Simulation summary

According to PBEsol ΔSCF on r2SCAN+rVV10 geometries, a C atom (bonded to O and 2 C) of intact adsorbed acetylacetone (enol) on clean CoSi2(111) with the surface stacking sequence Si/Co/Si (coverage 0.91 per nm²) (remark: not checked against measurements) has a core-level C 1s binding-energy shift (relative to C bonded to O and 2 C in gaseous Hacac, 1.31, 1.38 and 1.49 Å from its heavy neighbours, after adding the adsorbate-free surface's work function) of -1.86 eV.
At the r2SCAN ΔSCF on r2SCAN+rVV10 geometries level, a C atom (bonded to 3 H and Si; one of 3 alike) of intact adsorbed SiMe3(NMe2) on F-terminated α-cristobalite SiO2(101) (4.9 F/nm²) (coverage 0.61 per nm²) (remark: not checked against measurements) shows a core-level C 1s binding-energy shift (relative to C bonded to 3 H and Si in gaseous SiMe3(NMe2)) of 0.81 eV, an initial-state part of the C 1s shift (relative to C bonded to 3 H and Si in gaseous SiMe3(NMe2)) of 1.52 eV and a final-state (screening) part of the C 1s shift (relative to C bonded to 3 H and Si in gaseous SiMe3(NMe2)) of -0.71 eV.
According to PBEsol ΔSCF on r2SCAN+rVV10 geometries, a C atom (bonded to O, and to Ir of the surface) of intact adsorbed CO on Ir(111)-(2×2) with 0.25 ML of O in fcc sites (coverage 0.98 per nm²) (remark: not checked against measurements) has a core-level C 1s binding-energy shift (relative to C bonded to O in gaseous CO, after adding the adsorbate-free surface's work function) of -4.56 eV.
According to r2SCAN ΔSCF, the Ta interstitial in 4H-silicon carbide in P6_3mc, #186 (4H polytype, charge +1, atom: C with 3 Si at 1.81 to 1.90 Å and 1 Ta at 2.12 Å, 2.1 Å from the defect) (remark: such values missed their lab check) has a core-level C 1s binding-energy shift (relative to the same site in the perfect crystal) of -0.03 eV, a core-level C 1s binding-energy shift (relative to the mean over C's sites in the perfect crystal) of -0.05 eV, an initial-state part of the C 1s shift (relative to the same site in the perfect crystal) of 0.54 eV and a final-state (screening) part of the C 1s shift (relative to the same site in the perfect crystal) of -0.57 eV.
According to RPBE ΔSCF on r2SCAN+rVV10 geometries, a C atom (bonded to 3 C and Ru; C-C 1.43 to 1.50 Å, C-Ru 2.16 Å) of intact adsorbed (2,4-dimethylpentadienyl)(ethylcyclopentadienyl)ruthenium on pristine Mo(110) (coverage 0.89 per nm²) (remark: not checked against measurements; partly dissociated, with a bond stretched by over 18%) has a core-level C 1s binding-energy shift (relative to C bonded to 3 C and Ru in gaseous Ru(EtCp)(dmpd), 1.42, 1.43, 1.50 and 2.23 Å from its heavy neighbours, after adding the adsorbate-free surface's work function) of -1.09 eV.
At the HSE06 ΔSCF on r2SCAN+rVV10 geometries level, a C atom (bonded to H and 2 C; one of 5 alike) of intact adsorbed aniline on clean α-Al2O3(0001) (coverage 0.73 per nm²) (remark: not checked against measurements) shows a core-level C 1s binding-energy shift (relative to C bonded to H and 2 C in gaseous aniline, 1.39 and 1.39 Å from its heavy neighbours) of 1.05 eV.
According to RPBE ΔSCF on r2SCAN+rVV10 geometries, a C atom (bonded to 3 C) of intact adsorbed benzaldehyde on O-terminated TiN(111) (1 ML of O on the sites of the next N layer, with H on one third of the O atoms) (coverage 1.08 per nm²) (remark: not checked against measurements; an idealized termination; a bond of the surface opens) has a core-level C 1s binding-energy shift (relative to C bonded to 3 C in gaseous benzaldehyde, after adding the adsorbate-free surface's work function) of -2.62 eV.
According to r2SCAN ΔSCF on r2SCAN+rVV10 geometries, a C atom (bonded to 3 H and C; one of 4 alike) of intact adsorbed Hf(NEtMe)4 on bare monoclinic HfO2(-111) (coverage 0.76 per nm²) (remark: not checked against measurements) has a core-level C 1s binding-energy shift (relative to C bonded to 3 H and C in gaseous Hf(NEtMe)4) of -0.20 eV, an initial-state part of the C 1s shift (relative to C bonded to 3 H and C in gaseous Hf(NEtMe)4) of 0.63 eV and a final-state (screening) part of the C 1s shift (relative to C bonded to 3 H and C in gaseous Hf(NEtMe)4) of -0.83 eV.
At the PBEsol ΔSCF on r2SCAN+rVV10 geometries level, a C atom (in C2H5Zn; bonded to 3 H and C) of the adsorbed product of the step N-H* + ZnEt2 → N-ZnEt* + C2H6 on β-Si3N4 (0001) with surface densities of 6.0 nm⁻² for NH2 and 6.0 nm⁻² for NH (coverage 0.67 per nm²) (remark: not checked against measurements; the product may have lower forms) shows a core-level C 1s binding-energy shift (relative to C bonded to 3 H and C in gaseous ZnEt2) of -1.64 eV.
According to r2SCAN ΔSCF on r2SCAN+rVV10 geometries, a C atom (in C2H5S; bonded to 2 H, C and S) of reacted EtSH (split into C2H5S (on Zn) and H (on O)) on bare amorphous InGaZnO4 substrate (coverage 0.86 per nm²) (remark: not checked against measurements; one small patch, and a learned potential made the glass; other products may be lower) has a core-level C 1s binding-energy shift (relative to C bonded to 2 H, C and S in gaseous EtSH) of -0.44 eV, an initial-state part of the C 1s shift (relative to C bonded to 2 H, C and S in gaseous EtSH) of 1.02 eV and a final-state (screening) part of the C 1s shift (relative to C bonded to 2 H, C and S in gaseous EtSH) of -1.46 eV.
According to PBEsol ΔSCF on r2SCAN+rVV10 geometries, a C atom (bonded to 3 H and C; one of 2 alike) of intact adsorbed AlMe2(OiPr) on bare Si(100) slab with p(2×2) dimer buckling (coverage 0.85 per nm²) (remark: not checked against measurements; at best metastable, as a reacted form is lower) has a core-level C 1s binding-energy shift (relative to C bonded to 3 H and C in gaseous AlMe2(OiPr)) of -0.62 eV.
According to PBEsol ΔSCF on r2SCAN+rVV10 geometries, a C atom (bonded to 3 H and Si; one of 3 alike) of intact adsorbed SiMe3(NMe2) on pristine Ru(0001) (coverage 0.99 per nm²) (remark: not checked against measurements; the hole is probably overscreened in this small cell; a charge-transfer final state, so the main line may lie higher) has a core-level C 1s binding-energy shift (relative to C bonded to 3 H and Si in gaseous SiMe3(NMe2), after adding the adsorbate-free surface's work function) of 0.47 eV.
According to PBEsol ΔSCF on r2SCAN+rVV10 geometries, a C atom (in C2H5S; bonded to 3 H and C) of the adsorbed product of the step OH* + EtSH → SEt* + H2O on anatase TiO2(001) hydroxylated to 4.7 terminal OH groups/nm² (coverage 0.78 per nm²) (remark: not checked against measurements; the real surface's full reconstruction is left out; the product may have lower forms) has a core-level C 1s binding-energy shift (relative to C bonded to 3 H and C in gaseous EtSH) of -1.11 eV.
At the RPBE ΔSCF on r2SCAN+rVV10 geometries level, a C atom (in C2H6Al; bonded to 3 H and Al, and to W of the surface) of reacted AlMe2Cl (split into C2H6Al (on W) and Cl (on W)) on pristine W(110) (coverage 0.88 per nm²) (remark: not checked against measurements; other products may be lower) shows a core-level C 1s binding-energy shift (relative to C bonded to 3 H and Al in gaseous AlMe2Cl, after adding the adsorbate-free surface's work function) of -1.75 eV.
At the PBEsol ΔSCF on r2SCAN+rVV10 geometries level, a C atom (in CH3; bonded to 3 H, and to 3 Cu of the surface) of reacted ZnMe2 (split into CH3Zn (on Cu) and CH3 (on Cu)) on pristine Cu(111) (coverage 1.14 per nm²) (remark: not checked against measurements; other products may be lower) shows a core-level C 1s binding-energy shift (relative to C bonded to 3 H and Zn in gaseous ZnMe2, after adding the adsorbate-free surface's work function) of -1.02 eV.
At the PBEsol ΔSCF on HSE06 geometries level, a C atom (bonded to 4 Si at 1.74 to 1.84 Å; 2.2 Å from the defect's centre; 1.8 Å into the 4H-SiC from the interface at the Si face (0001) of 4H-SiC) at a C dangling bond (backed by three Si, a C adatom over a second-layer C) (charge 0; spin moment 1 μB; 0.4 Å into the amorphous SiO2 from the interface at the Si face (0001) of 4H-SiC) in a stack of model 2 of a 4H-SiC slab with SiO2-covered polar surfaces (remark: atoms' shifts narrowly missed their lab check; one small model of the interface; the mean of any spin-split line) shows a core-level C 1s binding-energy shift (relative to the mean line inside the 4H-SiC without the defect) of -0.96 eV.